DFT results

Pd at the Cu(111)/TiN(111) coincidence interface with N-terminated TiN (one solute per 0.66 nm² of interface, lattice-matched at 4:3 surface cells with a 30° twist, mismatch strain of -2.4% and -2.4% taken up by TiN) was studied in r2SCAN (remark: this method missed its lab check; an idealized interface, with no sites tried inside the TiN), where its effect of solute on work of separation, per solute atom, Rice-Wang (positive = cohesion-enhancing, negative = embrittling), Cu-side fracture surface carrying the solute equals -0.19 eV and its areal change in interface separation energy caused by the solute, solute left on the Cu surface equals -0.05 J/m2.
CoH(PF₃)₄* → Co(PF₃)₄* + H* on Co/Si-terminated CoSi(100) was studied in r2SCAN+rVV10//rev-vdW-DF2 (remark: the same calculation in rev-vdW-DF2 missed its lab check; no saddle was found on the path; the slab's lower magnetic state isn't used), where its maximum energy along the proposed reaction path, relative to the adsorbed reactant equals 0.32 eV and its Ea,app along the proposed path (gas-phase reactant as reference) equals -0.51 eV.
Within rev-vdW-DF2, CoH adsorbed on the Co(0001) surface (remark: this method missed its lab check; some starts fell apart, so it may be short-lived) is found to have an E_f relative to Co(s) and H₂(g) of 0.77 eV.
interstitial O₂ in an amorphous In–Ga–Zn oxide with atomic ratio In:Ga:Zn = 10:1:1 was studied in HISS (remark: a learned potential made the glass; not checked against measurements, and a related check on crystals missed), where its standard deviation over sites beside voids of the effective correlation energy U equals 0.42 eV.
Ni_5 cluster on monolayer MoS₂ (lowest in energy among the flat-lying isomers) was studied in r2SCAN+rVV10, where its r_min(Ni-Ni) within the cluster equals 2.99 angstrom, its d_min to surface S equals 2.06 angstrom, its qB(cluster) equals 1.71 e, its cluster net spin magnetic moment from Hirshfeld analysis equals 0.0 Bohr magnetons and its binding energy of the cluster to the surface, relative to the free cluster in the same frozen geometry (positive if bound) equals 11.64 eV.
Within r2SCAN, 3C-SiC (F-43m) with Sb on 3.7% of the Si sites (1.8×10²¹ cm⁻³) (periodic array of neutral dopants, at the undoped r2SCAN lattice, no spin-orbit coupling) (remark: the same calculation in HSE06 missed its lab check) is found to have a calculated bandgap shift upon doping, measured between the host-like band edges of -0.033 eV.
Within ωB97M-V without VV10//ωB97X-D3(BJ), gaseous VF4 (name: vanadium tetrafluoride) (remark: not checked against measurements; a structure keeps a stray imaginary mode) is found to have an average static electronic dipole polarizability of 5.00 Å^3.
C on Al's site next to Zr on Al's site in alpha-Al2O3 in R-3c (charge +2, C3 symmetry, local vibrational mode: the highest of 2, 2-fold degenerate) was studied in PBEsol at r2SCAN's lattice (remark: its lab check passed, but had no case like this), where its harmonic wavenumber equals 1395 cm-1.